First-principles data

At the r2SCAN with HSE06 band edges level, substitutional Al on the Zr site (Al_Zr) in CaZrGeO₅ (space group #2) (Wyckoff site 1a, x = 0, y = 0, z = 0) (remark: further charges may be stable) shows an emission width at 300 K (electron capture at charge 0) of 0.77 eV.
At the r2SCAN with HSE06 band edges level, a Sb antisite on the Pd site (Sb_Pd) in LaPdSbO₆ (space group #149) (remark: further charges may be stable) shows an emission width at 300 K (hole capture at charge 0) of 0.62 eV.
According to HSE, a Cu interstitial (Cuᵢ) in fluorite CaF₂ has an emission width at 300 K (electron capture at charge +2) of 0.92 eV.
According to r2SCAN+rVV10 with HSE06 band edges, substitutional Ni on the Ga site (Ni_Ga) in CaGa₂Se₄ (space group #97) has an emission width at 300 K (electron capture at charge 0) of 0.39 eV.
At the r2SCAN with HSE06 band edges level, substitutional K on the Ba site (K_Ba) in BaMo₄O₈(PO₄)₂ (space group #121) (remark: further charges may be stable) shows an emission width at 300 K (electron capture at charge 0) of 0.66 eV.
According to r2SCAN+rVV10 with HSE06 band edges, substitutional Ta on the Cd site (Ta_Cd) in wurtzite CdSe (space group #186) (remark: further charges may be stable) has an emission width at 300 K (electron capture at charge +3) of 0.27 eV.
At the r2SCAN+rVV10 with HSE06 band edges level, substitutional Li on the Mg site (Li_Mg) in Na₁₄Mg₂Te₉ (space group #147) (remark: further charges may be stable) shows an emission width at 300 K (electron capture at charge 0) of 0.42 eV.
According to r2SCAN with HSE06 band edges, substitutional Li on the Ca site (Li_Ca) in ordered Sr₀.₇₅Ca₀.₂₅HfO₃ (space group #6) has an emission width at 300 K (electron capture at charge 0) of 0.66 eV.
According to HSE, substitutional Hf on the Al site (Hf_Al) in α-Al₂O₃ (space group #167) (remark: further charges may be stable) has an emission width at 300 K (hole capture at charge 0) of 0.76 eV.
According to r2SCAN with HSE06 band edges, a vacant O site (Va_O) in BaNb₂O₄ (space group #57) (crystallographic site 4d, (x, y, z) = (0.48, 0.65, 0.25)) has an emission width at 300 K (hole capture at charge -1) of 0.26 eV.
At the r2SCAN with HSE06 band edges level, substitutional N on the O site (N_O) in SrSn(PO₄)₂ (space group #15) (8f site, fractional coordinates 0.16, 0.46, 0.4) shows an emission width at 300 K (electron capture at charge 0) of 0.81 eV.
At the r2SCAN with HSE06 band edges level, Hf vacancy in LaCuHf2N4 (space group Cmcm) shows an emission width at 300 K (hole capture at charge -3) of 0.27 eV.
According to r2SCAN+rVV10 with HSE06 band edges, a Hg antisite on the Te site (Hg_Te) in HgTe (space group #154) has an emission width at 300 K (hole capture at charge -2) of 0.23 eV.
At the r2SCAN with HSE06 band edges level, a vanadium self-interstitial in scheelite-type LuVO₄ (space group #88) shows an emission width at 300 K (hole capture at charge +2) of 0.51 eV.
According to r2SCAN with HSE06 band edges, a vacant N site (Va_N) in ordered In₀.₁₂₅Ga₀.₈₇₅N (space group #8) (Wyckoff site 2a, x = 0.69, y = 0, z = 0.0) (remark: further charges may be stable) has an emission width at 300 K (electron capture at charge +3) of 0.50 eV.
At the r2SCAN with HSE06 band edges level, substitutional vanadium on the Cu site in CuPdSbS₃ (space group #19) (remark: further charges may be stable) shows an emission width at 300 K (hole capture at charge +1) of 0.22 eV.